Calculated properties

Formula & System & Method & Remark & In 3d BE shift vs. mean In BE of the defect-free film [eV] \\
\hline
low-density non-crystalline InGaZnO₄ (mass density 4.75 g/cm³) & In atom (neighbours O at 2.07, 2.10, 2.10 and 2.44 Å; H at 1.80 Å; nearest metal Ga at 3.05 Å; 1.8 Å from the defect) at interstitial H (charge -1; as H on metal; nearest metals In at 1.8 Å, Ga at 3.0 Å, Ga at 3.0 Å, In at 3.0 Å and Zn at 3.1 Å) & HSE06 ΔSCF on r²SCAN geometries & not checked against measurements; a learned potential made the glass; usually not the lowest form at this charge; without the cell's charged background, about 0.2 eV higher per unit of positive charge & -0.60 \\